Calculated properties

Q: What does r2SCAN meta-GGA give for As substituting for Si at the Σ7 (321)[-111] symmetric tilt grain boundary in diamond-cubic Si (substituting for Si 0.2 Å from the boundary plane, charge +1, one solute atom per 1.66 nm²) (remark: not checked against measurements; no finite-size charge correction)?
A: The segregation energy ΔE_seg from a bulk Si substitutional site (negative if bound) is -0.13 eV.

Q: What does rev-vdW-DF2 give for the step with initial state cyclo[C(C(CH)(CH₂))CCHC(CH₂)CHCH]* and final state cyclo[C(C(C)(CH₂))CCHC(CH₂)CHCH]* + H* on Ru (101̄5)?
A: The TS C···H distance (bond cleavage) is 1.48 Å, the magnitude of the TS imaginary frequency with the slab atoms held fixed is 719 cm⁻¹, the Bader charge on the adsorbate in the transition state (net) is -1.44 e and the ZPVE correction to the forward barrier height is -0.18 eV.

Q: What does r2SCAN+rVV10 give for the reaction [C2H5O]* + HfCp(NMe2)3 → NMe2* + [C2H5O]Hf(C5H5)(NMe2)2 (HfCp(NMe2)3 = (cyclopentadienyl)tris(dimethylamido)hafnium) at a full inhibitor layer of ethanol (bound by EtOH → C2H5O* + ½ H2; 4.7 per nm²), less one molecule per cell, on bare Cu(111) slab (1.48 nm² cell) (remark: not checked against measurements)?
A: The energy of the adsorbed products relative to the separated reactants is -1.06 eV and the reaction energy between isolated reactants and isolated products is -0.17 eV.

Task: estimate the HSE06 ΔSCF on r2SCAN+rVV10 geometries result for a Si atom (in C2H6Si; bonded to 2 C, and to 2 O of the surface) of the adsorbed product of the step O-H* + O-SiMe2(NMe2)* → (O)2SiMe2* + HNMe2 (earlier: SiMe2(NMe2)2 binds at O-H and loses NMe2 as HNMe2) on hydroxylated α-Al2O3(0001), with 15.3 bridging OH per nm² (coverage 0.73 per nm²) (remark: not checked against measurements; the product may have lower forms).
Answer: silicon 2p3/2 binding energy minus that of silicon bonded to 2 nitrogen and 2 carbon atoms in gaseous SiMe2(NMe2)2 -0.77 eV

Task: estimate the r2SCAN-D4//ωB97X-D3(BJ) result for gaseous TiF2(NMe2)2 (name: bis(dimethylamido)difluorotitanium) (remark: not checked against measurements).
Answer: vertical ionisation energy (VIE) 8.17 eV, adiabatic ionization energy 7.37 eV, EA (adiabatic) 0.41 eV and vertical detachment energy of the anion 0.92 eV

Task: estimate the ωB97M-V/SMD//B3LYP-D4 with no outer waters and a literature proton hydration energy result for the aqueous half-reaction [Sn(OH)(H2O)5]³⁺ + 2 e⁻ ⇌ [Sn(OH)(H2O)3]⁺ + 2 H2O (remark: this method missed its lab check; the method's mean absolute error on like measurements is 0.49 V).
Answer: standard reduction potential E° versus the standard hydrogen electrode 1.04 V

Task: estimate the ωB97M-V//ωB97X-D3(BJ) result for gaseous InMe(NMe2) (name: (dimethylamido)(methyl)indium).
Answer: contribution of indium 5p atomic orbitals to the molecular orbital that loses an electron on vertical ionization 34 %, contribution of indium 5s atomic orbitals to the molecular orbital that loses an electron on vertical ionization 31 %, contribution of carbon 2p atomic orbitals to the molecular orbital that loses an electron on vertical ionization 17 %, contribution of nitrogen 2p atomic orbitals to the molecular orbital that loses an electron on vertical ionization 5 %, vacated-MO fraction outside the free atoms' occupied AO shells (vertical ionization) 6 % and rms radius of the orbital vacated by ionization without geometry relaxation 1.9 Å

Task: estimate the transition-state theory on optB88-vdW//r2SCAN+rVV10 result for H2 adsorbed on methylated amorphous SiO2 (a model of SiOCH), with 2.8 Si-CH3 and 1.4 OH per nm², carrying the product of O-H* + Ru(tmm)(CO)3 → O-Ru(CO)3(tmm·H)* (1.45 nm² cell, gas at 10 Pa) (remark: not checked against measurements; one patch of a glass that a learned potential made; the precursor's own reaction is doubtful; the slab may have a lower form).
Answer: log10 θ_mol,eq (fractional, non-reactive) at 250 °C -7.4

Task: estimate the r2SCAN + defect scattering theory result for Cuᵢ in CuAl (C2/m) (cell with β = 125°) (remark: not checked against measurements).
Answer: direction-averaged residual resistivity per atomic percent in the dilute limit 2.63 μΩ cm per at.%, Δρ0,a/c in the dilute limit 2.89 μΩ cm per at.%, Δρ0,b/c in the dilute limit 2.30 μΩ cm per at.% and specific residual resistivity along the c axis (dilute limit) 2.63 μΩ cm per at.%

Task: estimate the r2SCAN-D4//PBE0-D3(BJ) result for the gas-phase reaction CH3CH(CH3)NHCCH → CH3CHCH2 + CHCNH2 (remark: not checked against measurements).
Answer: heat of reaction, ΔH, at 298 K 82.5 kJ/mol

Task: estimate the r2SCAN meta-GGA result for V(O) in wurtzite beryllia (in its lowest form at each charge) (remark: not checked against measurements).
Answer: relaxation volume in charge state 0 -1.8 Å^3, biaxial strain coefficient of the formation energy, (001) plane, tensile strain positive, charge state q = 0 38 meV/% and formation energy change per unit tensile strain under [100] uniaxial stress, defect charge 0 15 meV/%

Q: What does CCSD(T)//PBE0-D3(BJ) give for the gas-phase reaction Zn(OH)2 → Zn(OH) + OH (remark: not checked against measurements)?
A: The enthalpy of bond dissociation at 298 K is 421.5 kJ/mol.

Task: estimate the r2SCAN+rVV10//rev-vdW-DF2 result for splitting of BHOC(CH₃)(CHC(CH₃)(O))* on Rh(211) into co-product adsorbates acetylacetonate (acac*) and BH* (acac: acetylacetonate) (remark: not checked against measurements; a bond is so stretched that an adsorbate may be little more than its pieces; the slab's lower magnetic state isn't used).
Answer: energy of reaction with all species adsorbed separately -0.25 eV

Task: estimate the PBEsol on HSE06 geometries result for the V(O)-V(O) associate in monoclinic hafnium dioxide (charge +1, spin 1/2, on the O site with 4 Hf at a mean 2.20 Å and the O site with 3 Hf at a mean 2.08 Å, about C1 symmetry, nucleus: Hf with 6 O at 2.03 to 2.22 Å, with the most spin) (remark: hardly checked against measurements for such a metal; the orbital term is left out, and may be large; the isotropic part lacks core polarization).
Answer: isotropic hyperfine coupling constant of ¹⁷⁷Hf 119 MHz and ¹⁷⁷Hf dipolar HFC A_dip (A∥ = A_iso + 2A_dip) 10.8 MHz

Task: estimate the DFT (PBEsol) result for Sr-substituted polar orthorhombic Hf₀.₅Zr₀.₅O₂ with Sr on 3.12% of cation sites and 1.56% of the O sites vacant to compensate it ((001) film at +3% biaxial strain, one quasi-random Zr16Hf15SrO63 cell, single domain, axis 1 the long one and 3 along the polarization as counted from fluorite) (remark: not checked against measurements).
Answer: substrate-clamped piezoelectric constant d33,f in the out-of-plane direction -9.39 pm/V

Q: What does rev-vdW-DF2 give for the reaction Co(EtCp)* + H* → Co* + EtCpH* on Si-terminated CoSi2(111) (EtCpH: 1-ethylcyclopentadiene) (remark: this method puts whole depositions too far uphill)?
A: The energy of reaction with all species adsorbed separately is 1.04 eV.

Task: estimate the r2SCAN on HSE06 geometries result for Co on Ga's site in beta-Ga2O3 (C2/m) (charge +1, spin 1/2, on the Ga site with 6 O at a mean 2.00 Å, about Cs symmetry, nucleus: O with 1 Co at 1.90 Å and 3 Ga at 1.90 to 2.13 Å, 1.9 Å from the atom with the most spin).
Answer: ¹⁷O nuclear quadrupole coupling e²Qq/h -4.11 MHz and net spin within the atom's Voronoi cell -0.008 electrons

Task: estimate the PBE0-D3(BJ)//ωB97X-D3(BJ) result for the gas-phase dissociative ionization e⁻ + Zn(acac)2 → Zn(acac) + acac⁺ (rearranged) + 2 e⁻ (acac: acetylacetonato) (remark: not checked against measurements).
Answer: reaction threshold energy from thermochemistry at 0 K 12.56 eV

Q: What does B3LYP-D4/C-PCM with 12 explicit outer waters give for In(C₃H₅NO₂S)(H₂O)₄⁺ (aq) (octahedral, singlet, ligand bound by 1 amine N and 1 thiol S; ligand, in any protonation state: L-cysteinate)?
A: The average In–N(amine) bond length is 2.297 Å, the mean bond length from In to the ligand's thiol S is 2.496 Å, the average In–Ow bond distance is 2.236 Å, the number of solute–outer water hydrogen bonds with the solute as donor is 7 and the number of hydrogen bonds accepted from outer-sphere water molecules is 4.

Q: What does scalar-relativistic Hartree-Fock give for a pair of neutral K and Au atoms in vacuum (lowest electronic state found, relative to the separate atoms) (remark: not checked against measurements)?
A: The potential energy of interaction with the atoms 0.7 Å apart is 684.0 eV, the potential energy of interaction with the atoms 0.8 Å apart is 407.8 eV, the potential energy of interaction with the atoms 0.9 Å apart is 250.4 eV, the potential energy of interaction with the atoms 1 Å apart is 159.2 eV, the potential energy of interaction with the atoms 1.1 Å apart is 104.0 eV and the potential energy of interaction with the atoms 1.2 Å apart is 69.12 eV.

Q: What does ωB97M-V//r2SCAN+rVV10 give for the reaction SiHCl3(g) → SiCl3* + H* (dissociative adsorption) at two neighbouring atoms of a step's edge (bare C and bare C) on otherwise H-terminated 4H-SiC(0001) with bilayer steps (2.62 nm² cell) (remark: not checked against measurements)?
A: The reactant adsorption energy (negative if bound) is -0.44 eV and the product energy referenced to the separated reactants is -3.82 eV.

Q: What does r2SCAN meta-GGA give for an O vacancy with added H near the interface of amorphous Al2O3 on amorphous In3GaZn2O8 (0.4 Å into the amorphous Al2O3 from interface 1) (remark: one site in one model; one charge is only metastable; the passivant doesn't stay bonded at the defect; includes a wider rearrangement of the stack; its depth differs with its charge; the same calculation in HSE06 missed its lab check)?
A: The (+3/+1) charge transition level above the VBM of amorphous In₃GaZn₂O₈ is 2.25 eV.

Task: estimate the r2SCAN+SOC + Boltzmann transport result for TaB (Cmcm) (remark: the same calculation in r2SCAN missed its lab check).
Answer: ρa(673 K), phonon-limited 38.2 μΩ·cm, phonon-limited electrical resistivity along b at 673 K 26.0 μΩ·cm, phonon-limited electrical resistivity along c at 673 K 26.2 μΩ·cm and direction-averaged phonon-limited resistivity at 673 K 29.2 μΩ·cm

Q: What does r2SCAN ΔSCF give for Si on Ga's site next to interstitial N in wurtzite GaN (P63mc) (charge 0, atom: Ga with 4 N at 1.84 to 1.95 Å, 2.7 Å from the defect) (remark: such values missed their lab check, which had only other elements)?
A: The Ga 2p core-level shift relative to the perfect crystal is -0.47 eV, the initial-state term of ΔEB(Ga 2p) (defective minus perfect crystal) is -0.41 eV and the final-state term of the Ga 2p CLS (referenced to the defect-free bulk) is -0.06 eV.